Calculated properties

SrAl₂O(BO₃)₂ (space group P312) / r2SCAN / ΔH_f -3.1 eV per atom
AgAuIn₂S₄ (silver gold indium sulfide) (space group I4̄) / r2SCAN / ρ_calc 5.64 g/cm³ / energy above the lowest-energy combination of other phases 73 meV atom⁻¹ / crystal binding energy relative to isolated atoms 3.35 eV per atom
CsAlS₂ (cesium aluminum sulfide) (space group C2/c), temperature: 300 / Boltzmann equation in r2SCAN / r²SCAN-calculated mean κ_ph at 300 K 1.57 W m⁻¹ K⁻¹ / worst-direction phonon thermal conductivity k_ph at 300 K (Boltzmann transport, r2SCAN) 0.75 W m⁻¹ K⁻¹ / ratio of largest to smallest principal lattice thermal conductivity at 300 K from the phonon Boltzmann equation at the r²SCAN level 2.64 / r2SCAN Boltzmann-equation mean phonon linewidth relative to frequency at 300 K 2.40 % / ratio of coherence conductivity κ_c to total lattice thermal conductivity κ_L at 300 K (BTE with the r2SCAN functional) 12.00 %
Rb₃TlZn₆O₈ (rubidium thallium zinc oxide) (space group P2₁) / r2SCAN / mean atomic volume 16 Å³/atom
ZnGa₂GeN₄ (112) (space group I4̄2m) / r2SCAN (remark: may be polar) / specific surface energy 2.5 J m-2
AlSi4C4N (space group R3m) / HSE06 / HSE06 Fermi surface complexity factor for electrons 4.2 / effective mass m* of electrons along the axis of smallest mass from the HSE06 hybrid functional 0.31 m_0 / maximum eigenvalue of the electron effective mass tensor at the HSE06 level 9.18 m_0 / smallest HSE06 direct gap between the first and second conduction bands near the band edge 0.86 eV / assured n-type complexity factor calculated with the HSE06 hybrid functional 4.2 / assured DOS mass m_d* for electrons from HSE06 1.20 m_0
Mg-Rh-Cu compound Mg₄RhCu (space group P6₂22) / revTPSS / net spin moment 0.0 μB/atom
zirconium orthogermanate (space group I4₁/a) / r2SCAN / ion-clamped dielectric constant 4.55 / min ω_opt(Γ) 169 cm-1 / highest optical phonon frequency for q → 0 including the nonanalytic term 824 cm-1 / average frequency of the IR-active modes 261 cm-1